sapphire (alumina), Cᵢ center, charge +1, spin 1/2, about C1 symmetry, nucleus: Al with 6 O at 1.82 to 2.11 Å, 2.77 Å from the atom with the most spin by DD-PBE0 on HSE06 geometries (remark: this charge is never the stable one) → e²qQ/h of ²⁷Al 5.30 MHz, ∫(ρ↑ − ρ↓) dV over the atom's Voronoi cell 0.007 electrons
2H-aluminum nitride, P_Al center, charge -1, spin 1/2, about Cs symmetry, nucleus: Al with 4 N at 1.82 to 1.91 Å, 3.5 Å from the atom with the most spin, mean of 2 alike by PBEsol on HSE06 geometries (remark: this charge is never the stable one) → e²qQ/h of ²⁷Al -6.38 MHz, ∫(ρ↑ − ρ↓) dV over the atom's Voronoi cell 0.004 electrons